Simulation summary

Formula  Space group  Case  Method  Remark  Electron affinity [eV]  experiment
diantimony trisulfide  -  2D slab  LDA  -  4.4  -
rock-salt lead monoselenide  -  (001) surface, 9.1 Å film  RPBE  -  3.5  PbSe (Fm-3m): electron affinity 4.2 eV
cubic gallium monoarsenide  -  (110) surface, 6.1 Å film  PBE  -  4.7  electron affinity 4.07 eV (single crystal, (110) face, photoelectric threshold minus gap)
Si3H  -  2D slab, with Cl for the outermost H  vdW-DF2  -  4.7  -
YLuCl6  C2  sheet, 1 layer  HSE06@PBE  -  2.6  -
zinc-blende cadmium(II) selenide  F-43m  (110) surface, 8.6 Å film  PBEsol  -  4.4  CdSe (wurtzite, P63mc): electron affinity 4.95 eV (300 K)
Ga4In2SeS5  -  Cd_Ga center (site 1 of 4) in a sheet, 1 in 12  PBE  doubtful  5.7  -
hexagonal lutetium sesquioxide  -  (10-11) surface, 8.1 Å film  HSEsol  -  1.8  Lu2O3 (Ia-3): electron affinity 2 eV